[DD-PBE0 on HSE06 geometries] w-aluminum nitride, Co_Al defect, charge -2, spin 1, about C1 symmetry, nucleus: Al with 4 N at 1.81 to 1.92 Å, 3.15 Å from the atom with the most spin (remark: the isotropic part lacks core polarization): isotropic component of the aluminum-27 hyperfine interaction = 3.63 MHz, ²⁷Al dipolar hyperfine coupling b (A_∥ = a_iso + 2b) = 0.65 MHz
[harmonic transition-state theory on r2SCAN+rVV10//rev-vdW-DF2] *SiI3N(CH3)2 → *N(CH3)2 + *SiI3 on the Si-terminated (110) facet of Mo5Si3 (remark: the same calculation in rev-vdW-DF2 missed its lab check on barriers; the path may rise further; only an estimate, as no saddle converged): log10 of the rate constant of the forward reaction in s⁻¹ at 200 °C = 11.8, log10 of the rate constant of the forward reaction in s⁻¹ at 300 °C = 11.8, log10 of the rate constant of the forward reaction in s⁻¹ at 400 °C = 11.9, log10 of the backward rate constant in site⁻¹ s⁻¹ at 300 °C and unit coverages = -0.7, log10 of the reactive sticking probability at 300 °C = 0.0